Calculated properties

At the scalar-relativistic MP2 level, a free pair of neutral helium and rhenium atoms (lowest-energy electronic solution found, classical scattering integral over the repulsive part of the pair potential, energy as ECM) (remark: not checked against measurements) shows a momentum-transfer cross section (at 100 eV) of 1.71 Å², a momentum-transfer cross section (at 300 eV) of 0.903 Å², a momentum-transfer cross section (at 1000 eV) of 0.391 Å² and a momentum-transfer cross section (at 3000 eV) of 0.157 Å².
At the r²SCAN ΔSCF on r²SCAN+rVV10 geometries level, a C atom (in a molecule with no bond to the surface; bonded to 2 H and 2 C; C-C 1.52 Å) of intact adsorbed butanal on hydroxylated α-cristobalite SiO2(101) (single silanols, 4.9 OH/nm²) (areal coverage of 0.61 per square nanometer) (remark: not checked against measurements; at best metastable, as a reacted form is lower) shows a core-level C 1s binding-energy shift (relative to C bonded to 2 H and 2 C in gaseous butanal, 1.52 and 1.52 Å from its heavy neighbours) of -0.10 eV, an initial-state part of the C 1s shift (relative to C bonded to 2 H and 2 C in gaseous butanal, 1.52 and 1.52 Å from its heavy neighbours) of 0.65 eV and a final-state (screening) part of the C 1s shift (relative to C bonded to 2 H and 2 C in gaseous butanal, 1.52 and 1.52 Å from its heavy neighbours) of -0.75 eV.
At the r²SCAN+rVV10 level, a single Fe atom on free-standing graphene with a one-ring six-atom hole (at the relaxed adatom position) (remark: this method missed its lab check) shows a distance from the sheet's mid-plane of 0.00 Å.
According to PBEsol ΔSCF on r²SCAN geometries, a Zr atom (bonded to 6 O at 2.00 to 2.46 Å and 1 Cl at 2.47 Å; bonded to the added Cl; 3.4 Å into the monoclinic ZrO2(010) from the electrode's outer plane) at Cl on O's site (2.1 Å into the monoclinic ZrO2(010) from the electrode's outer plane) in a stack of monoclinic ZrO2(010) between TiN(001) electrodes with 5.5 more O per nm² (remark: atoms' shifts narrowly missed their lab check; one small model of the interface; a final state screened by an electron from the metal, up to 1 eV under the poorly screened one; the oxide's binding energies are probably too high) has a difference of the Zr 3d binding energy from that of gaseous ZrF4 (the solid's counted from the Fermi level, and the gas's from the vacuum level) of -9.05 eV.
At the r2SCAN level, an O atom (bonded to 1 Ga and 3 Zn; 3.24 Å from the defect) at an O vacancy (charge 0; the missing O was bonded to 1 In, 1 Ga and 2 Zn; nearest metals Ga at 1.6 Å, Zn at 1.7 Å, In at 2.4 Å, Zn at 2.6 Å and Zn at 3.3 Å) in amorphous In-Ga-Zn oxide (In:Ga:Zn = 1:1:4) (remark: not checked against measurements; a learned potential made the glass; with the core hole its sign may differ) shows an initial-state O 1s binding-energy shift (relative to its element's mean in the defect-free film) of 0.70 eV and an initial-state O 1s binding-energy shift (relative to the same atom without the defect) of 0.06 eV.
According to RPBE//rev-vdW-DF2, CHCHCHCHC* → CHCHCHC* + CH* on Ir(111) (remark: not checked against measurements) has a reaction energy (each species adsorbed separately) of -0.06 eV.
At the rev-vdW-DF2 level, Mo((CH3)3CN)2(HN(CH3)2)(NH) adsorbed on Mo/N-terminated β-Mo2N(001) shows a shortest bond from adsorbate Mo to surface Mo of 2.78 Å, a shortest bond from adsorbate H to surface Mo of 2.14 Å, a shortest bond from adsorbate N to surface Mo of 1.98 Å, a longest C-C bond length within the adsorbate of 1.54 Å, a longest Mo-N bond length within the adsorbate of 2.38 Å and a longest C-N bond length within the adsorbate of 1.48 Å.
At the HSE06 on r²SCAN geometries level, an O atom (bonded to 2 In and 1 Ga; 2.74 Å from the defect) at interstitial H (charge -1; as a hydroxyl; nearest metals Zn at 2.5 Å, In at 2.6 Å, In at 2.6 Å, Zn at 2.9 Å and Ga at 3.0 Å) in amorphous In-Ga-Zn-O (In:Ga:Zn = 2:2:1) (remark: such values missed their lab check; a learned potential made the glass; metals trap two of the electrons, and in HSE06 such forms are almost never as stable as charge +1; includes a lasting rearrangement of the glass) shows a quadrupole coupling C_Q of ¹⁷O of 5.28 MHz.